Simulation summary

| Compound | Space group | Case | Theory | Remark | Result |
|---|---|---|---|---|---|
| lead palladium arsenide PbPd₂As₂ | P4/nmm | (100) face, 4.4 Å thick | GGA-PBE | - | average distance from each atom to its closest neighbor 2.585 angstrom; film thickness measured between the outermost atomic centers 2.560 angstrom; shortest interatomic distance d_min 2.487 angstrom |
| quartz-type GeO₂ | - | (0001) face, 9.6 Å thick | GGA-PBE | - | average distance from each atom to its closest neighbor 1.770 angstrom; film thickness measured between the outermost atomic centers 7.191 angstrom; shortest interatomic distance d_min 1.763 angstrom |
| MnBi intermetallic | P6₃/mmc | (11-20) face, 6.3 Å thick | GGA-PBEsol | - | average distance from each atom to its closest neighbor 2.787 angstrom; film thickness measured between the outermost atomic centers 4.257 angstrom; shortest interatomic distance d_min 2.746 angstrom |
| Ni₃Fe intermetallic | I4/mmm | (100) face, 7.0 Å thick | GGA-PBEsol | - | average distance from each atom to its closest neighbor 2.410 angstrom; film thickness measured between the outermost atomic centers 5.161 angstrom; shortest interatomic distance d_min 2.401 angstrom |
| BeMgO2 | P3m1 | (11-20) surface, 9.1 Å film | GGA-PBE | - | average distance from each atom to its closest neighbor 1.681 angstrom; film thickness measured between the outermost atomic centers 7.855 angstrom; shortest interatomic distance d_min 1.546 angstrom |
| bismuth telluride Bi₂Te₃ | R-3m | atomically thin sheet, 3-layer stack | PBE+D3(BJ) | - | average distance from each atom to its closest neighbor 3.098 angstrom; thickness d from the bottommost to the topmost atom 27.78 angstrom; mean spacing of neighbouring layers 10.12 angstrom |
| WO2F2 | Pmc21 | - | rev-vdW-DF2 | doubtful | average distance from each atom to its closest neighbor 1.820 angstrom |
| LaNi₂SiGe | I4mm | (110) face, 8.2 Å thick | GGA-PBEsol | - | average distance from each atom to its closest neighbor 2.407 angstrom; film thickness measured between the outermost atomic centers 6.448 angstrom; shortest interatomic distance d_min 2.224 angstrom |
| scandium aluminum oxide ScAlO₃ | C2/m | (100) face, 12.5 Å thick | GGA-PBE | - | average distance from each atom to its closest neighbor 1.842 angstrom; film thickness measured between the outermost atomic centers 10.31 angstrom; shortest interatomic distance d_min 1.766 angstrom |
| TiPtSiGe | Pmc2₁ | (010) face, 13.1 Å thick | GGA-PBE | - | average distance from each atom to its closest neighbor 2.506 angstrom; film thickness measured between the outermost atomic centers 11.47 angstrom; shortest interatomic distance d_min 2.369 angstrom |
| WMo₂ intermetallic | P-3m1 | (11-20) face, 4.5 Å thick | GGA-PBE | - | average distance from each atom to its closest neighbor 2.577 angstrom; film thickness measured between the outermost atomic centers 2.049 angstrom; shortest interatomic distance d_min 2.574 angstrom |
| titanium vanadium silicide TiVSi₄ | Amm2 | (010) face, 3.5 Å thick | GGA-PBE | - | average distance from each atom to its closest neighbor 2.451 angstrom; film thickness measured between the outermost atomic centers 2.973 angstrom; shortest interatomic distance d_min 2.370 angstrom |